DFT results

DFT-PBEsol gives titanium ruthenium silicide (TiRuSi) [No. 107] a density of states within about 0.2 eV of the Fermi level of 0.725 states/eV per atom, a mean Fermi velocity of 2.461 10⁵ m/s, a Drude plasma energy (mean over directions) of 3.172 eV, a Drude plasma energy (in the basal plane) of 3.002 eV, a Drude plasma energy (along c) of 3.489 eV and a resistivity times mean free path, ρλ (mean over directions) of 16.17 10⁻¹⁶ Ω m².

MS-B86bl predicts that IrO2 [P42/mnm] (+1.5% uniaxial strain along [001]) has a density of states within about 0.2 eV of the Fermi level of 0.489 states/eV per atom, an energy relative to the unstrained cell of 3.802 meV/atom and a uniaxial stress, positive in tension of 7.643 GPa.

DFT-HSE06 predicts that intermetallic TiNbPtAl3 [No. 38] has a density of states within about 0.2 eV of the Fermi level of 0.404 states/eV per atom, a shear modulus (Hill average) of 86.10 GPa, a Young's modulus (Hill average) of 218.4 GPa, a Poisson's ratio (Hill average) of 0.268, a longitudinal speed of sound in a polycrystal of 6.050 km/s and a transverse speed of sound in a polycrystal of 3.404 km/s.

DFT-r2SCAN predicts that palladium silicide (Pd3Si2) [No. 166] has a density of states within about 0.2 eV of the Fermi level of 0.441 states/eV per atom.

rev-vdW-DF2 predicts that AgAuIn2 [Amm2] (on the lattice of AgZnIn2) has a density of states within about 0.2 eV of the Fermi level of 0.346 states/eV per atom.

HISS predicts that W2TaAl3 [Cmmm] has a density of states within about 0.2 eV of the Fermi level of 0.381 states/eV per atom.

DFT (LDA) predicts that intermetallic ZrRuNiGa [No. 216] has a density of states within about 0.2 eV of the Fermi level of 0.694 states/eV per atom and a mean Fermi velocity of 3.586 10⁵ m/s.

MS0 gives TiIrAgGa [F-43m] a density of states within about 0.2 eV of the Fermi level of 0.722 states/eV per atom and a mean Fermi velocity of 3.394 10⁵ m/s.

DFT-HSE06 predicts that calcium palladium aluminum silicide (CaPdAlSi2) [No. 119] (+2.4% biaxial strain parallel to (100)) has a density of states within about 0.2 eV of the Fermi level of 0.175 states/eV per atom, an energy relative to the unstrained cell of 13.53 meV/atom and a mean in-plane stress, positive in tension of 4.782 GPa.

LDA+SOC predicts that Nb2TiSiC4 [P3m1] has a density of states within about 0.2 eV of the Fermi level of 0.489 states/eV per atom.

DFT-r2SCAN predicts that CaF2-type CoSi2 (+2% biaxial strain parallel to (001)) has a density of states within about 0.2 eV of the Fermi level of 0.333 states/eV per atom, a mean Fermi velocity of 7.612 10⁵ m/s, a Drude plasma energy (mean over directions) of 6.433 eV, a Drude plasma energy (in the basal plane) of 6.548 eV, a Drude plasma energy (along c) of 6.197 eV and a resistivity times mean free path, ρλ (mean over directions) of 9.475 10⁻¹⁶ Ω m². In the lab, unstrained CoSi2 (Fm-3m) shows a plasma energy of 5.8 eV (optical).

DFT-HSE06 gives Ge2MnSe4 [No. 166] a density of states within about 0.2 eV of the Fermi level of 0.269 states/eV per atom, a spin polarisation near the Fermi level of 31.53 % and a largest spin moment on one atom of 4.221 μB.